Simulation summary

We ran hybrid DFT (HSE06) on an O-vacancy defect with NH added, near the a-HfO2/a-In3GaZn2O8 heterointerface (0.5 angstroms inside the In3GaZn2O8 (amorphous) from interface 1) (remark: one site in one model; the passivant doesn't stay bonded at the defect; includes a wider rearrangement of the stack; this method missed its lab check) and found that its Et − Ev (+4/0), a-In3GaZn2O8 is 1.01 eV.
We ran DFT (r2SCAN) on oxygen vacancy (V_O) close to the interface between amorphous Al2O3 and amorphous In3GaZn2O8 (interface 1, depth 3.9 Å into a-In3GaZn2O8, CN(Ga) = 1, CN(In) = 2, CN(Zn) = 1) (remark: one site in one model; one charge is only metastable; the glass itself may hold the carrier; not converged with the cell's size; a charge may be bound only by the small cell; the same calculation in HSE06 missed its lab check) and found that its Et − Ev (+1/0), a-In3GaZn2O8 is 1.32 eV.